DFT results

Measurements on PbS (Fm-3m) find a smallest direct gap of 0.41 eV (rocksalt, 300 K, direct).
Task: estimate the B3LYP result for galena (lead monosulfide).
Answer: theoretical min. direct gap 1.568 eV

Task: estimate the PET-MAD-S 1.6 (machine-learned potential) result for Ba2Ag2CS (P-6m2).
Answer: volume per atom 24 A^3/atom

Task: estimate the DFT-PBE result for LiFeS2 (P-3m1) (strained +5.4% in shear between [0001] and [1-100]).
Answer: magnetic moment 0.2 μ_B/atom

Q: What does PET-OMAD-S (machine-learned potential) give for IrO2 (iridium(IV) oxide) (P42/mnm) ([001] axis strained uniaxially by -2%)?
A: The min. optical phonon freq. at Γ (imag. as negative) is 162.7 1/cm.

Q: What does DFT-r2SCAN give for TiGeN2O (Cm) (+3% shear strain between [001] and [010])?
A: The mean NN distance is 1.802 Å, the smallest first-neighbour distance of oxygen is 1.759 Å and the maximum distance from O to its first-shell neighbors is 1.820 Å.

Q: What does DFT-r2SCAN give for Ca2TiSnO6 (P4/mmm) (remark: doubtful)?
A: The electron effective mass is 0.69 m_0.

Q: What does DFT-PBEsol give for CdIn2SnO6 (P-6m2)?
A: The DOS within ~0.2 eV of E_F is 0.102 states/eV per atom.

Task: estimate the Stillinger-Weber (force field) result for zinc-blende cadmium monosulfide (F-43m) (-1% isotropic strain within the (110) plane).
Answer: elastic strain energy 2.105 meV per atom and direction-averaged in-plane stress σ_ip (positive for tension) -1.372 GPa